Computed values

HSE06 on r²SCAN geometries gives Al_Si at the 90° Shockley partial in silicon (space group No. 227) (Burgers vector 1/6⟨112⟩, line along ⟨110⟩, glide plane (111), core structure: glide set, with the single-period reconstruction, one defect per 15.4 Å of line) (remark: not checked against measurements) a ground-state charge of the core-segregated defect with EF at the middle of the band gap of -1 e, a ground-state charge of the defect in bulk material away from the dislocation, EF at the middle of the band gap of -1 e and an ε(0/-1) − E_VBM,bulk at the core of 0.16 eV.